Simulation summary

rVV10 predicts that K2Cu2SiC3 (space group I4mm) (remark: doubtful: it includes the strain energy of another functional's geometry) has an excess enthalpy over a mechanical mixture of P4/mmm KCuC2 and P4/mmm KCuSi2 of 137.7 meV/atom.